Computed values

Compound	Space group	Case	Theory	net unpaired spin inside the atomic Voronoi polyhedron [electrons]
monoclinic hafnia	P2₁/c, monoclinic	Nb_Hf-Y_Hf, charge +1, spin 1/2, about C1 symmetry, nucleus: Hf with 7 O at 2.06 to 2.18 Å, 2.16 Å from the atom with the most spin	PBEsol on HSE06 geometries	-0.011
4H-silicon carbide	-	Ge_Si-O_C, 4H polytype, charge +1, spin 1/2, on the hexagonal site of C and the quasi-cubic site of Si, about Cs symmetry, nucleus: Si with 4 C at 1.87 to 1.89 Å, 2.96 Å from the atom with the most spin, mean of 2 alike	DD-PBE0 on HSE06 geometries	0.025